First-principles data

Task: estimate the HSE result for CaAs (P-62m) (+1% axial strain in the [0001] direction).
Answer: calculated smallest direct gap 1.499 eV

Task: estimate the TPSSh result for ordered Pb2SnS0.5Te2.5 (P3m1).
Answer: calculated smallest direct gap 0.824 eV